{"formula": "non-crystalline SiO2 with 4.1 surface OH groups per square nanometer", "case": "MoO2Cl2 adsorbed on a full inhibitor layer of pyridine (bound by pyridine → pyridine*; 2.1 per nm²), 1.45 nm² cell", "xc": "transition-state theory on HSE06-D3(BJ)//r2SCAN+rVV10", "remark": "not checked against measurements; one patch of a glass that a learned potential made; the slab has a lower form; with estimated vibrations", "Arrhenius Ea for molecular desorption at 400 °C [eV]": 1.03, "log10 of the rate constant for non-dissociative desorption in s⁻¹ at 250 °C": 7.3, "log10 of the rate constant for non-dissociative desorption in s⁻¹ at 400 °C": 9.6, "log10 of the rate constant for non-dissociative desorption in s⁻¹ at 550 °C": 11.0}
{"formula": "a-Si3N4 with 4.3 NH2/nm² and 4.3 NH/nm²", "case": "bis(ethylcyclopentadienyl)ruthenium adsorbed on a full inhibitor layer of butyltrihydroxysilane (bound by Si(nBu)(OH)3 + NH2* → SiC4H11O3* + NH3; 3.4 per nm²), 1.16 nm² cell", "xc": "transition-state theory on optB88-vdW//r2SCAN+rVV10", "remark": "not checked against measurements; one patch of a glass that a learned potential made; the slab has a lower form; with estimated vibrations", "Arrhenius Ea for molecular desorption at 250 °C [eV]": 1.13, "log10 of the rate constant for non-dissociative desorption in s⁻¹ at 150 °C": 4.8, "log10 of the rate constant for non-dissociative desorption in s⁻¹ at 250 °C": 7.4, "log10 of the rate constant for non-dissociative desorption in s⁻¹ at 350 °C": 9.1}